Simulation summary

crystal & space group & system & theory & remark & result \\
\hline
2H-MoS2 & P63/mmc, #194 & C replacing S, 2H structure, cell fixed at measured values, net charge 0, local symmetry C_3v & r2SCAN & - & average distance between the defect C atom and 3 neighboring Mo atoms 2.015 Å; net integrated spin magnetization 0 Bohr magnetons \\
diffusion of the N vacancy along the (10-13) twin boundary in WC-type TaN & - & - & r2SCAN & not checked against measurements & defect segregation energy with respect to bulk TaN (negative = bound) -2.63 eV \\
Si dangling bond (backed by two Si and one Ge) with added Cl near the interface of HfO2/SiO2 on Si0.75Ge0.25(001) strained to Si & - & 0.5 Å into the Si0.75Ge0.25 from interface 1, its upper (001) face against SiO2 & r2SCAN & one site in one model; the site was built around H, so may be tight; a lower structure may be missing; not checked against measurements & binding energy of Cl relative to a free Cl atom (positive if bound), charge state 0 before and after binding 4.15 eV; Cl BE w.r.t. isolated atom (Fermi level at Si0.75Ge0.25 VB maximum, positive = bound) 4.15 eV; Cl binding energy relative to the gas-phase atom (positive when bound, EF midway between the VBM and CBM of Si0.75Ge0.25) 4.15 eV; chlorine binding energy referenced to the isolated atom in the n-type limit (Fermi energy at the CBM of Si0.75Ge0.25, positive if favorable) 3.93 eV \\
solid Zn(C4H7O2)2 (C4H7O2 has SMILES CC(C)C(=O)[O-]) & - & chain structure, space group P21, 4 formula units per primitive cell & rev-vdW-DF2 & the volume may be wrong, to judge by measurements & ρ 1.548 g cm⁻³; unique-axis cell parameter 12.711 Å \\